Calculated properties

SrPtNiGa2 in P4/nmm | optB88-vdW | density of states within about 0.4 eV of the Fermi energy 0.521 states/eV per atom
Y3NiIn2Ga3 in P-62m | DFT-PBEsol (remark: without LO-TO splitting) | highest optical phonon frequency at Γ 190 cm⁻¹
Pd2AgSb, (110) slab, ~9 Å thick, indexed on the ordered crystal's axes | mBEEF (remark: doubtful) | density of states within about 0.2 eV of the Fermi energy 0.470 states/eV per atom
Mn3Ni in I4/mmm | PBEsol+SOC (remark: doubtful) | magnetic moment 0.3 μB per atom
NaO2Br (0 1 0) surface in P21/c, 17.0 Å thick | WC | calculated band gap 2.0 eV
Rb3RhH6 in Fm-3m, barium dopant on a rubidium site (6-fold site), 1 out of 12 | DFT (LDA) (remark: doubtful) | net spin magnetisation per cell 0.000 μB | maximum spin magnetic moment on a single atom 0.000 μB
Hf2VPt (1 1 0) surface in P4/mmm, 4.6 Å thick | vdW-DF2 | density of states within about 0.2 eV of the Fermi energy 1.251 states/eV per atom
YS2 (0 0 1) surface in P21/c, 15.4 Å thick | hybrid DFT (HSE06) | electron affinity (EA) 3.7 eV
K2CuO2 in I4/mmm | OFR2 | magnetic moment 0.2 μB per atom
Na6CdGe2 in C2/m, antimony dopant on a cadmium site, 1 out of 4 | DFT (LDA) | density of states within about 0.4 eV of the Fermi energy 0.297 states/eV per atom
InAl3B2As6 in P1, germanium dopant on a boron site (site 1 of 2), 1 out of 4 | DFT (LDA) | calculated gap between the highest occupied and lowest unoccupied levels 0.000 eV
Cr3Si-type Mo3Si | OFR2 | density of states within about 0.4 eV of the Fermi energy 0.488 states/eV per atom
Y6In2N (1 1 1) surface in Fm-3m, 5.5 Å thick | hybrid DFT (HSE06) | calculated band gap 0.0 eV
Pd8AuSn6 in R-3 | DFT-PBEsol | density of states within about 0.4 eV of the Fermi energy 0.383 states/eV per atom
Cs2NiBr5 in I4mm, (100) surface, 11.3 Å film | hybrid DFT (HSE06) | maximum spin magnetic moment on a single atom 1.180 μB
CoCu8 in I4/mmm | DFT-PBEsol | magnetic moment 0.1 μB per atom
Sr2Pt2Sn in C2/c | hybrid DFT (HSE06) | calculated band gap 0.0 eV
AuCuSnBi (11-20) surface in P3m1, 6.5 Å thick | DFT (r2SCAN) | density of states within about 0.2 eV of the Fermi energy 0.500 states/eV per atom
HfVTa4Si4 in P4/m | MACE-MPA-0 (machine-learned potential) | S-wave velocity of the polycrystalline material 3.236 km/s | Debye characteristic temperature from elastic data 429.7 K
Pt7Ag5 in Pmm2, gold dopant on a platinum site (site 1 of 5), 1 out of 21 | DFT (r2SCAN) | density of states within about 0.4 eV of the Fermi energy 0.659 states/eV per atom
In2Ga3P4Sb in P1, neutral In vacancy (site 1 of 2), 30-atom cell | DFT (r2SCAN) (remark: doubtful) | net spin magnetisation per cell 1.001 μB
Mg2Ga3AlO8 in C2/m, neutral lithium in an interstitial position, 28-atom simulation cell, with respect to the elemental phases | optB86b-vdW (remark: doubtful: it includes the strain energy of another functional's geometry) | formation enthalpy 2.4 eV
YRu2Zn2C in P4/mmm, In substituting for Zn, 12.5% In | MVS | density of states within about 0.4 eV of the Fermi energy 0.441 states/eV per atom
YAu2Si2 in I4/mmm, tin dopant on a silicon site, 1 out of 10 | rMS-RPBEl (remark: doubtful: it includes the strain energy of another functional's geometry) | ΔE_sub 0.5 eV
LaScPt2Ge2 (11-20) surface in P-3m1, 8.7 Å thick | WC (remark: doubtful: it includes the strain energy of another functional's geometry) | E_surf 1.7 J/m^2
Sc2Pd8Te in P4/mmm | DFT-PBEsol | density of states within about 0.4 eV of the Fermi energy 0.295 states/eV per atom
Cd4SSe3 in Pmm2, arsenic dopant on a sulfur site, 1 out of 4 | r²SCAN+D3(BJ) | ΔE_sub 2.5 eV
In3PSb2 in P-3m1, germanium dopant on a phosphorus site, 1 out of 4 | hybrid DFT (HSE06) | density of states within about 0.4 eV of the Fermi energy 0.423 states/eV per atom
Ni5SiSe2 in I4/mmm | HSEsol | calculated band gap 0.0 eV
Ba2Cu2O3 in C2/m | rVV10 | electron effective mass 0.88 m₀
RuSn4 in Ccce, (110) surface, 11.0 Å film | DFT-PBEsol | calculated band gap 0.0 eV
Sr2Ti2AsSbOF2 in I4mm, chlorine dopant on an oxygen site, 1 out of 4 | MACE-MPA-0 (machine-learned potential) | ΔE_sub 3.9 eV